Simulation summary

Formula  Case  Functional  Remark  Ea,des of the gaseous product at 250 °C (Arrhenius) [eV]  Common logarithm of k_des in s⁻¹ for the volatile product at 250 °C
methylated amorphous SiO2 (a model of SiOCH), with 2.8 Si-CH3 and 1.4 OH per nm², carrying the product of O-H* + Ru(dmbd)(CO)3 → O-Ru(CO)3(dmbd·H)*  reaction Ru(CO)3(dmbd·H)* + H2 → RuH(CO)3* + dmbd·H2, 1.45 nm² cell, gas at 10 Pa  transition-state theory on HSE06-D3(BJ)//r2SCAN+rVV10  not checked against measurements; one patch of a glass that a learned potential made; the slab may have a lower form  0.66  10.9
amorphous HfO2 with 6.7 OH per nm²  reaction O-H* + InMe3 → O-InMe2* + CH4 (InMe3 = trimethylindium), 1.19 nm² cell, gas at 10 Pa  transition-state theory on HSE06-D3(BJ)//r2SCAN+rVV10  not checked against measurements; one patch of a glass that a learned potential made  0.02  12.7
a-Si3N4 surface bearing 4.3 NH2 groups and 4.3 NH groups per nm²  reaction N-H* + Ru(EtCp)2 → N-Ru(EtCp)* + EtCpH (Ru(EtCp)2 = bis(ethylcyclopentadienyl)ruthenium) at a full inhibitor layer of butylamine (bound by BuNH2 → C4H11N*; 1.7 per nm²), 1.16 nm² surface unit cell, gas-phase pressure of 10 Pa  transition-state theory on HSE06-D3(BJ)//r2SCAN+rVV10  not checked against measurements; its edge-sharing tetrahedra may be unusually reactive; one patch of a glass that a learned potential made; the slab has a lower form; with estimated vibrations  0.68  11.9
amorphous Al2O3 with 7.2 OH per nm²  reaction O-H* + Ta(NMe2)5 → O-Ta(NMe2)4* + HNMe2 (Ta(NMe2)5 = pentakis(dimethylamido)tantalum), 1.11 nm² cell, gas at 10 Pa  transition-state theory on optB88-vdW//r2SCAN+rVV10  not checked against measurements; one patch of a glass that a learned potential made; other bonds change too; the slab has a lower form  0.85  10.1